Simulation summary

Calculations on the ligand transfer O* + Hhfac → O-H* + hfac*, which hands hfac to a top Zn atom (originally bonded to 3 O) on bare (101̄0) surface of wurtzite ZnO (1.34 nm² cell) with r²SCAN+rVV10 (remark: the saddle covers only a later part of the step; the saddle may be that of another motion) yield an interatomic O-Zn distance in the activated complex (bond made by the reaction) of 3.61 Å, an interatomic H-O distance in the activated complex (bond made by the reaction) of 0.97 Å, a r(H-O) at the TS, bond broken of 2.71 Å and a lower bound on the imaginary-mode wavenumber of the transition state of 30 1/cm.